Within r²SCAN+rVV10, the etch step ClF3(g) → ClF (on 1 Ti) + 2 F (each on 1 Ti) (ClF3 breaking its Cl-F bond) on TiC(100) at zero adsorbate coverage (1.21 nm² cell) (remark: not checked against measurements) is found to have a reaction energy relative to the separated reactants of -5.34 eV.

Within optB88-vdW//rev-vdW-DF2, the dissociation of adsorbed CH3C(CH2)(CH3)NH2 into adsorbed CH3C(CH)(CH3)NH2 and H on Ni(111) (remark: not checked against measurements) is found to have a ΔrE for separately adsorbed species of -0.21 eV.